Simulation summary

[RPBE] Co diffusion along the coincidence interface of Cu(111) with N-terminated wurtzite AlN(000-1), domain-matched at 13:9 surface unit cells, 13.9° twist, AlN carrying strains of -2.2% and -2.2% (remark: the same calculation in r2SCAN missed its lab check; an idealized interface; the cell's two interfaces act on each other across the thin layer): migration barrier of the pair of substitutional Co and a vacancy on Cu sites (along [-101]) = 1.45 eV, migration barrier of the pair of substitutional Co and a vacancy on Cu sites (along [1-21]) = 1.45 eV
[DFT (PBEsol)] Co diffusion along the coincidence interface of Cu(111) with Al-terminated α-Al2O3(0001), domain-matched at 13:4 surface unit cells, 13.9° twist, Al2O3 carrying strains of -4.2% and -4.2% (remark: the same calculation in r2SCAN missed its lab check; an idealized interface; the cell's two interfaces act on each other across the thin layer): migration barrier of the pair of substitutional Co and a vacancy on Cu sites (along [-101]) = 1.79 eV, migration barrier of the pair of substitutional Co and a vacancy on Cu sites (along [1-21]) = 1.79 eV, migration barrier of the Co interstitial or interstitialcy (along [-101]) = 1.35 eV, migration barrier of the Co interstitial or interstitialcy (along [1-21]) = 1.35 eV